(2×1)-reconstructed germanium (100) surface with one chlorine atom bonded to each dimer atom, one impact of a neutral 25 eV Ar atom, along the surface normal, aimed 0.1 Å off the outermost atom (Cl), line of flight 0.10 Å from Cl located 2.0 Å above the top and 0.69 Å from Ge at the top, substrate at 0 K, depths positive below the host's highest atom, negative above; r2SCAN molecular dynamics (remark: one trajectory, not a mean); kinetic energy of the target slab 70.6 fs into the simulation: 16.85 eV; kinetic energy of the target slab 99.7 fs into the simulation: 11.65 eV; kinetic energy of the target slab 129.7 fs into the simulation: 10.93 eV; kinetic energy of the target slab 171.7 fs into the simulation: 5.68 eV; kinetic energy of the target slab 465.7 fs into the simulation: 7.78 eV
the reactant complex of the gas-phase reaction Ru(dmbd)(CO)2 + Si(CH3)(OSiH3)3 → Ru(Si(OSiH3)3)(dmbd)(CH3)(CO)2, singlet; second reactant: a molecular model of a methyl; surface modeled: a low-k organosilicate; dmbd: 2,3-dimethylbutadiene; r2SCAN-D4//ωB97X-D3(BJ) (remark: not checked against measurements); ΔH(298 K) relative to separated reactants: -122.5 kJ mol⁻¹
AlN, O-for-N substitution neighboring an O-for-N substitution, charge +1, spin 1/2, about Cs symmetry, nucleus: Al with 3 N at 1.85 to 1.88 Å and 1 O at 1.87 Å, 3.21 Å from the atom with the most spin, mean of 2 alike; HSE06 (remark: this charge is never the stable one; the isotropic part lacks core polarization); ²⁷Al principal hyperfine constant A_ii (smallest in magnitude): 24.5 MHz; intermediate-magnitude principal value of the ²⁷Al hyperfine tensor: 24.9 MHz; largest-magnitude principal component of A(²⁷Al): 30.0 MHz
AlMe2(OiPr) adsorbed on θ-TaN(0001), with a full layer of NH in the places of the next N, molecularly adsorbed at 1.12 per nm²; r2SCAN+rVV10 (remark: not checked against measurements; an idealized termination; counts from the monomer, though the vapour can be largely dimers); ΔE_ads (negative means binding): -1.27 eV
polar orthorhombic HfO₂ [Pca2₁], C-for-O substitution, O site with Hf coordination number 4 and average bond distance 2.18 Å, supercell moment 0 μB for charge +2, 1 μB for charge +1, metastable atomic arrangement for charge +1; DD-r2SCAN (remark: it has rearranged away from the named sites; such values missed their lab check); vertical luminescence energy for conduction-band electron capture, initial defect charge +2: 0.79 eV; vertical photoionization energy for electron emission from charge state +1: 3.20 eV; E_em^vert (h⁺ capture, initial q = +1): 3.68 eV; vertical absorption energy for exciting a valence band electron to the defect at charge +2: 6.08 eV
α-cristobalite SiO2(101) with 4.9 single silanols per nm², band of the torsion of OH bonded to Si (mixed with the motion of the slab's own bonds; the highest in wavenumber of 3 such; one mode per cell) at the reacting site after the step Si-O-H* + HfCl4 → Si-O-HfCl3* + HCl (earlier: SiCl4 binds at O-H and loses Cl as HCl, then H2O replaces the grafted group's Cl with OH, releasing HCl (three times)), 1.6 nm² cell; PBEsol (remark: such values missed their lab check in r2SCAN+rVV10; the product may have lower forms; less sure, as it couples to atoms that were held); harmonic normal-mode frequency: 843 1/cm
C on O's site near the interface of amorphous HfO2 on amorphous InGaZnO4, 1.0 Å into the amorphous InGaZnO4 from interface 2; r2SCAN (remark: one site in one model; a metastable level in HSE06; the glass itself may hold the carrier; includes a wider rearrangement of the stack; the same calculation in HSE06 missed its lab check); E_t − E_v (+5/+4), a-InGaZnO₄: 1.18 eV
thermal MoSi₂ ALD on Si-terminated hexagonal MoSi₂(101̄1) using a MoBr₄/SiH₃N(CH₃)₂ pulse sequence, doses: 10 Pa for 2 s then 100 Pa for 10 s, with 5 s purges; a mean-field microkinetic model on RPBE//rev-vdW-DF2 (worse than guessing on published processes) (remark: this model missed its lab check; growth from the precursor alone may be false; some by-products' volatility is assumed; saturation is unsure, as dense layers rebuild the surface; no growth of MoSi2; that may be false, as this functional puts deposition too far uphill); net per-cycle Mo growth at 100 °C: 0.00 atoms/nm²; net per-cycle Si growth at 100 °C: 0.00 atoms/nm²; net per-cycle Mo growth at 300 °C: -0.020 atoms/nm²; net per-cycle Si growth at 300 °C: -0.041 atoms/nm²
bare Cu(111) slab, Mo atom (in F5Mo; bonded to 5 F, and to Cu of the surface) of the adsorbed product of the step MoF6 → MoF5* + F*, at a coverage of 1.14/nm²; RPBE ΔSCF on r2SCAN+rVV10 geometries (remark: not checked against measurements; may be in another magnetic state; the product may have lower forms; less sure for a transition metal in a compound); E_B(Mo 3d5/2) + Φ(adsorbate-free surface) − E_B(Mo 3d5/2 of Mo bonded to 6 F in gas-phase MoF₆): -9.18 eV
rutile TiO2 [P42/mnm], Tc on Ti's site, net spin 1 μB at charge +2 and 2 μB at charge +1; HSE06 (remark: depends on the cell's size; such energies were too low in their lab check); vertical luminescence energy for conduction-band electron capture, initial defect charge +2: 1.07 eV; vertical photoionization energy for electron emission from charge state +1: 2.91 eV
one carbon atom introduced into the amorphous W₄N structure, in one cell, at the highest saddle of the easiest endless path, with nearby atoms W 1.94, W 1.96, W 2.22, W 2.28, W 2.30 Å away; r2SCAN (remark: a learned potential made the glass); net Bader charge of the carbon atom: -1.50 e; approximate V̄_C per atom: 10.0 Å³; largest single-atom displacement in the host matrix (species: W): 0.56 Å
a 2-atom Mn cluster on bare C54-TiSi2(001), lowest form found, unreacted with the surface; r2SCAN+rVV10 (remark: this method missed its lab check; rests on an intact structure that is metastable against reacting with the surface; the thin slab distorts; the surface is metastable, as it has a lower form); cluster binding energy per atom vs. separated adatoms on the surface (positive = bound): 0.36 eV; energy to remove one atom from the cluster as an isolated adatom: 0.72 eV; mean adsorption energy per atom relative to free atoms (positive = exothermic): 2.85 eV